{"formula": "SnS", "case": "two-dimensional structure, in-plane strain: -1.5%, biaxial", "xc": "LDA", "⟨d_NN⟩ [angstrom]": 2.542, "distance between the outermost atomic planes [angstrom]": 3.002, "minimum distance from S to its nearest neighbors [angstrom]": 2.542, "longest S bond length in the first coordination shell [angstrom]": 2.773}
{"formula": "rhombohedral ordered Hg0.5Zn0.5S", "sg": "#160", "case": "6 GPa", "xc": "Stillinger-Weber (force field)", "remark": "without LO-TO splitting", "highest optical phonon frequency at Γ [1/cm]": 481}